- In2BSb3 (space group Imm2, No. 44), uniaxial [001] strain of +2.4%, laterally clamped: DFT-r2SCAN mean distance to the nearest neighbour 2.504 Å, shortest distance from B to its first shell of neighbours 2.302 Å, longest distance from B to its first shell of neighbours 2.478 Å
- Ti5V2C2N5 (space group R3m, No. 160), (0001) biaxial strain, ε_∥ = +3%, ε_⊥ = 0: DFT-PBE mean distance to the nearest neighbour 2.144 Å, shortest distance from N to its first shell of neighbours 2.126 Å, longest distance from N to its first shell of neighbours 2.206 Å
- In2TeS (space group Ima2), +2.25% shear strain between [100] and [010]: DFT-PBE mean distance to the nearest neighbour 2.828 Å, shortest distance from Te to its first shell of neighbours 2.840 Å, longest distance from Te to its first shell of neighbours 2.842 Å
- Li2BiVO6 (space group R3, No. 146), keeping the Li2BiNbO6 lattice: DFT-PBEsol mean distance to the nearest neighbour 1.909 Å, mean distance from the V site to its 6 nearest neighbours 1.924 Å
- ZrSn3S8 (space group R-3m, No. 166), (0001) biaxial strain, ε_∥ = +1.5%, ε_⊥ = 0: DFT-PBE mean distance to the nearest neighbour 2.611 Å, shortest distance from S to its first shell of neighbours 2.606 Å, longest distance from S to its first shell of neighbours 2.618 Å
- CsPbBrCl2 perovskite (space group P4/mmm, No. 123), uniaxial [001] strain of +2.25%, laterally clamped: DFT-PBEsol mean distance to the nearest neighbour 3.083 Å, shortest distance from Cs to its first shell of neighbours 3.972 Å, longest distance from Cs to its first shell of neighbours 4.122 Å
- Ti3VO8 (space group Cmmm, No. 65), (100) biaxial strain, ε_∥ = +2.4%, ε_⊥ = 0: DFT-PBEsol mean distance to the nearest neighbour 1.950 Å, shortest distance from Ti to its first shell of neighbours 1.956 Å, longest distance from Ti to its first shell of neighbours 2.045 Å
- GaBNSb (space group P3m1, No. 156), shear strain of +5.4% between the [11-20] and [1-100] directions: DFT-PBEsol mean distance to the nearest neighbour 1.846 Å, shortest distance from B to its first shell of neighbours 1.551 Å, longest distance from B to its first shell of neighbours 1.551 Å
- WO3 (space group Cmcm), -3% uniaxial strain along [100]: DFT-PBE (remark: doubtful) mean distance to the nearest neighbour 1.811 Å, shortest distance from O to its first shell of neighbours 1.779 Å
- Zn2InAl3O8 (space group R-3m), +1.2% shear strain between [1-100] and [0001]: DFT-PBEsol mean distance to the nearest neighbour 1.946 Å, shortest distance from O to its first shell of neighbours 1.915 Å, longest distance from O to its first shell of neighbours 2.131 Å
- MnFeCo2Ni4 (space group Pmm2, No. 25), shear strain of +4.5% between the [010] and [001] directions: DFT-PBEsol mean distance to the nearest neighbour 2.405 Å, shortest distance from Mn to its first shell of neighbours 2.417 Å, longest distance from Mn to its first shell of neighbours 2.551 Å
- KTiS2 (space group R-3m, No. 166), (11-20) biaxial strain, ε_∥ = +3%, ε_⊥ = 0: DFT-PBE mean distance to the nearest neighbour 2.700 Å, shortest distance from S to its first shell of neighbours 2.537 Å, longest distance from S to its first shell of neighbours 2.574 Å
- Ca2Pb3SnSb2 (space group P-4m2, No. 115), shear strain of +1.5% between the [110] and [001] directions: DFT-PBE mean distance to the nearest neighbour 3.403 Å, shortest distance from Sn to its first shell of neighbours 3.389 Å, longest distance from Sn to its first shell of neighbours 3.507 Å
- W4CoAg (space group R-3m, No. 166), keeping the W4CoCu lattice: DFT-PBEsol mean distance to the nearest neighbour 2.407 Å, mean distance from the Ag site to its 8 nearest neighbours 2.546 Å
- FeSb3 (space group Im-3), on the lattice of RhSb3: DFT-PBEsol mean distance to the nearest neighbour 2.567 Å, mean distance from the Fe site to its 6 nearest neighbours 2.567 Å
- MnFeCo3Ni3 (space group P4mm, No. 99), uniaxial [001] strain of +4.5%, laterally clamped: DFT-PBEsol mean distance to the nearest neighbour 2.462 Å, shortest distance from Mn to its first shell of neighbours 2.462 Å, longest distance from Mn to its first shell of neighbours 2.539 Å